CuAgCdSiTe4 [I-4] by PBEsol => mean atomic volume 28.8 A^3/atom
Fe2Rh4SnPb [Cmmm] by r2SCAN => mean atomic volume 15.3 A^3/atom
chalcopyrite ZnSiN2 by PET-OMAD-S (machine-learned potential) => mean atomic volume 10.2 A^3/atom
BaScCuSe3 [Cmcm] by PET-MAD-S 1.6 (machine-learned potential) => mean atomic volume 24.2 A^3/atom